Simulation summary

Crystal; Symmetry; System; observed; Theory; Remark; Result
ordered CdS0.5Se0.5; Pmm2, #25; Hg-on-Cd substitution (site 5 of 6), 1 of 16 replaced; -; r²SCANh; -; "calculated maximum gap around the Fermi energy 1.600 eV; calculated energy gap between occupied and unoccupied states 1.600 eV"
ordered Mg0.25Hg0.75Se0.25Te0.75; R3m, #160; S-on-Te substitution (next to 1 Hg and 3 Mg), 1 of 12 replaced; -; HISS; -; "calculated maximum gap around the Fermi energy 0.394 eV; calculated energy gap between occupied and unoccupied states 0.394 eV"
SrIr2B2; Fddd, #70; neutral Ir monovacancy, supercell of 30 atoms; -; HSE06; -; density of states N(E) averaged over approximately EF ± 0.4 eV 0.179 states/eV per atom
Th2Ge; I4/mcm; (101) surface, 9.3 Å film; -; r²SCAN; -; vacuum work function 3.02 eV
half-Heusler TaCoSn; F-43m, #216; Al-on-Sn substitution, 1 of 8 replaced; -; GGA-PBEsol; doubtful; "net μ_spin per cell 0.234 μ_B; largest on-site spin moment 0.022 μ_B"
GeO; Imm2; sheet, 4 layers; -; HSE06; -; E_vac − E_VBM 6.17 eV
Rh2Au3Zn4; P-3m1, #164; (0001)-oriented surface, 8.2 Å thick film; -; PET-OMat-S (machine-learned potential); -; surface energy γ 0.92 J/m^2
4H-SiC; P63mc, #186; Ag-on-Si substitution (site 1 of 2), x_Ag = 25%; undoped SiC (4H, P63mc): band gap 3.26 eV (indirect); vdW-DF3-opt2; -; "calculated maximum gap around the Fermi energy 0.453 eV; calculated energy gap between occupied and unoccupied states 0.000 eV"
MgSn2O3; Pmmn, #59; neutral Sn monovacancy, 24 atoms per supercell, pure elements as reference; -; LAK; doubtful: it includes the strain energy of another functional's geometry; E_form 2.10 eV
Zr5In; Cmmm, #65; -; -; vdW-DF; -; calculated Eg 0.00 eV
β-cristobalite SiO2; I-42d, #122; -; SiO2 (quartz): refractive index 1.544 (at 589 nm, uniaxial crystal); HSE06; -; "lowest photon energy hν with α ≥ 10 μm⁻¹ 9.718 eV; reflectance at 589 nm 2.934 %; real refractive index (589 nm) 1.413; optical constant k at λ = 589 nm 0.000; real refractive index (193 nm) 1.489; optical constant k at λ = 193 nm 0.000"
Hf2Pt3S7Se3; -; neutral Se monovacancy (site 1 of 3) in a sheet, supercell of 30 atoms; -; GGA-PBEsol; doubtful; CBM depth below vacuum 4.77 eV
ZrTiN; C2/m, #12; (010)-oriented surface, 9.5 Å thick film; -; r²SCAN+rVV10; -; vacuum work function 3.24 eV
Cu8P; I4/mmm, #139; -; -; r²SCAN; -; "a 7.592 Å; lattice parameter c 3.613 Å; crystallographic density Dx 8.601 g/cc; mean distance to the closest neighbouring atom 2.523 Å; closest atom–atom distance 2.517 Å"
BaNi3Ge2; P63/mmc, #194; neutral Ge antisite on the Ni site (12-fold site), supercell of 36 atoms; -; r²SCAN; -; "mean outward relaxation of the nearest neighbours around the defect 0.018 Å; maximum host-atom displacement 0.170 Å"
LaBiO2Te; I4mm, #107; neutral La monovacancy, 25 atoms per supercell, pure elements as reference; -; HSE06; doubtful: the cell, or its vacuum, may be too small for this result; E_form 8.95 eV